DFT results

Ag on Cd's site next to P on Te's site in zinc-blende CdTe (F-43m) (charge +2, atom: Ag with 1 P at 2.33 Å and 1 Te at 2.59 Å, part of the defect) was studied in r2SCAN ΔSCF (remark: such values missed their lab check, which had only other elements), where its Ag 3d BE shift referenced to the silver-on-cadmium defect with charge -1 equals 1.45 eV, its Ag 3d BE shift due to initial-state effects, relative to the Ag-on-Cd defect at q = -1 equals 1.43 eV and its final-state contribution to the Ag 3d core-level shift relative to Ag on the Cd site in charge state -1 equals 0.02 eV.